PBEsol predicts that Cu at the vanadium position in MgV2O5 in No. 63 (site fraction 1/12) has a calculated gap between filled and empty levels of 0.000 eV. HISS gives a neutral vacancy on the Si sublattice in BaAlSiF in No. 129 (32 atoms per supercell) a calculated gap between filled and empty levels of 0.000 eV. HSE06 gives Al16P10SiAs5 in No. 1 (near pair) a calculated gap between filled and empty levels of 1.262 eV. PBEsol predicts that Si substituting for In in CuAu-ordered CuInS2 in P-4m2 (1 in 8) has a calculated gap between filled and empty levels of 0.000 eV. PBEsol gives a neutral Ru interstitial in SrRuCoO6 in P312 (27-atom cell) a calculated gap between filled and empty levels of 0.000 eV. PBEsol predicts that a neutral vacancy on the Cd sublattice (site 6 of 6) in Cd6S2Se3Te in No. 156 (48 atoms per supercell) has a calculated gap between filled and empty levels of 0.000 eV. r2SCAN predicts that a neutral Si vacancy (site 2 of 3) in Si6CGe5 in P1 (36-atom cell) has a calculated gap between filled and empty levels of 0.000 eV. DSH predicts that a neutral Hf vacancy in Li2HfTeO6 in R3 (70-atom cell) has a calculated gap between filled and empty levels of 2.208 eV, a net spin moment of the cell of 4 μB and a largest spin moment on one atom of 0.767 μB.